Simulation summary

C12H12N2OS in P2_1, #4 by r2SCAN+rVV10 → density of states effective mass for electrons 3.5 m0, effective density of states at the conduction band edge at 300 K 1.6e+20 per cm³, energy separation to the next conduction band 0.00 eV, hole mass 40 m0, DOS effective mass m*_DOS (holes) 23 m0, hole effective density of states (Nv) at 300 K 2.8e+21 per cm³
Hf3Pd in Cmcm by r2SCAN → interband imaginary permittivity ε″ at 3 eV 15, interband imaginary permittivity ε″ at 5 eV 8.8
LaNiRhSn2 in P4/nmm, #129 by HSE06 → calculated bandgap energy 0.0 eV
Ba8ZrTi7O24 in I4mm, #107 by r2SCAN shifted to the HSE06 gap → E_onset (direct absorption, α = 1/μm) 3.78 eV, calculated absorption threshold measured from the band-gap energy 0.43 eV, E_onset (direct absorption, α = 10/μm) 4.32 eV, absorption coefficient at 589 nm from direct transitions 0.00 per μm, ideal solar cell efficiency η (thickness L = 0.5 μm, direct absorption) 0.3 %